Calculated properties

Crystal	Space group	Case	Method	Remark	Result
N8Nb4Ta3Zr	P3m1	-	rev-vdW-DF2	-	density of states within about 0.4 eV of the Fermi energy 0.230 states/eV per atom
VMo2C3	P-6m2	on the lattice of TaMo2C3	DFT-PBE	-	density of states within about 0.4 eV of the Fermi energy 0.466 states/eV per atom; spin polarization ratio near the Fermi energy -9.59 %; largest atomic spin magnetic moment 0.504 Bohr magnetons
N2TaV	P-6	[1-100]–[11-20] shear strain: +1.8%	DFT-PBEsol	-	density of states within about 0.4 eV of the Fermi energy 0.232 states/eV per atom; energy difference ΔE with respect to the unstrained lattice 1.588 meV per atom; shear stress τ 2.729 GPa
I4LiV	-	freestanding sheet	AM05	not the ground state; doubtful	density of states within about 0.4 eV of the Fermi energy 0.603 states/eV per atom
In2NiAg2Cu7	Pmm2	-	r2SCAN+rVV10	-	density of states within about 0.4 eV of the Fermi energy 0.359 states/eV per atom
BMo2PW2	P21	uniaxial [100] strain of +1%	DFT-PBEsol	-	density of states within about 0.4 eV of the Fermi energy 0.547 states/eV per atom; energy difference ΔE with respect to the unstrained lattice 1.512 meV per atom; axial stress under uniaxial loading (tensile positive) 3.545 GPa
Al3NiRu2	Pmmm	-	DFT (r2SCAN)	-	density of states within about 0.4 eV of the Fermi energy 0.327 states/eV per atom
Co4F3S5	Imm2	-	DFT-PBEsol	-	density of states within about 0.4 eV of the Fermi energy 0.676 states/eV per atom; spin polarization ratio near the Fermi energy 2.16 %; largest atomic spin magnetic moment 1.425 Bohr magnetons
ordered Ta0.25Nb0.75Se2	P2/m	biaxial ε∥ = +1.5%, (100) plane	GFN1-xTB (tight binding)	-	density of states within about 0.4 eV of the Fermi energy 1.274 states/eV per atom; energy difference ΔE with respect to the unstrained lattice 3.545 meV per atom; mean biaxial stress (tension positive) 1.772 GPa
WTiMo2Te8	Pmm2	+1.5% uniaxial strain along [100]	rev-vdW-DF2	-	density of states within about 0.4 eV of the Fermi energy 0.436 states/eV per atom; energy difference ΔE with respect to the unstrained lattice 1.680 meV per atom; axial stress under uniaxial loading (tensile positive) 1.458 GPa
AlCu3Ni2	Pm	biaxial ε∥ = +2.4%, (001) plane	rSCAN	-	density of states within about 0.4 eV of the Fermi energy 0.673 states/eV per atom; spin polarization ratio near the Fermi energy -40.96 %; largest atomic spin magnetic moment 0.609 Bohr magnetons
ZrPt6Si6	P6/mmm	at 10 GPa	DFT-PBEsol	doubtful	density of states within about 0.4 eV of the Fermi energy 0.452 states/eV per atom